Crystal & Case & Functional & Remark & O 1s core-level shift from the substrate line (final-state part only) [eV] \\
\hline
hydroxylated wurtzite ZnO(0001), with 5.6 bridging OH per nm² & surface O atom (bonded to H and 2 Zn; accepting an H bond from O; 0.1 Å above the adsorbate-free surface's top heavy atom) beside reacted iPrOH (split into C3H7O (on Zn) and H (on O)), coverage 0.92 per nm² & r2SCAN ΔSCF on r2SCAN+rVV10 geometries & the slab has an unscreened polarization field; other products may be lower & 1.04 \\